DFT results

formula  space group  case  theory  remark  formation energy E_f [eV]
W2MoSiC4  P3m1  neutral silicon-on-molybdenum antisite, 32-atom cell, chemical potentials of the pure elements  r2SCAN  -  -0.27
BaPtAuAs2  P4/nmm  neutral gold vacancy defect, 30-atom cell, chemical potentials of the pure elements  HSE06  doubtful: it includes the strain energy of another functional's geometry  0.45
NaYCoWO6  P2_1  neutral yttrium-on-sodium antisite, 40-atom cell, chemical potentials of the pure elements  r2SCAN  -  -2.42
CuSbSnS4  Imma  neutral hydrogen interstitial, 28-atom cell, chemical potentials of the pure elements  PET-OMat-S (machine-learned potential)  -  0.36
MgMn2P2O8F2  P1  neutral fluorine vacancy defect (next to 1 Mg and 1 Mn), 30-atom cell, chemical potentials of the pure elements  HSE06  -  3.75
La2AuGe  P4/mmm  neutral germanium vacancy defect, 32-atom cell, chemical potentials of the pure elements  PBEsol  -  1.30
NiAgS4  P2/c  neutral silver vacancy defect, 24-atom cell, chemical potentials of the pure elements  PBEsol  -  0.75
Pt2NiAl3  R3m  neutral Al interstitial, 24-atom cell, from the pure elements  r²SCAN+SOC  doubtful: it includes the strain energy of another functional's geometry  -2.67
Cs3KCl4  Cmmm  neutral Cs-on-K antisite, 32-atom cell, from the pure elements  r²SCAN+D3(BJ)-ATM  -  -0.13
ordered ZnS0.5Te0.5  Cm  neutral sulfur-on-zinc antisite (site 2 of 6), 36-atom cell, chemical potentials of the pure elements  SCAN+rVV10  doubtful: it includes the strain energy of another functional's geometry  2.61
WRh3  C2/m  neutral nitrogen interstitial, supercell of 32 atoms, under rhodium-rich conditions  PBEsol  -  0.94
BeHgGeSe4  I-4  neutral mercury vacancy defect, 35-atom cell, chemical potentials of the pure elements  r2SCAN  -  2.53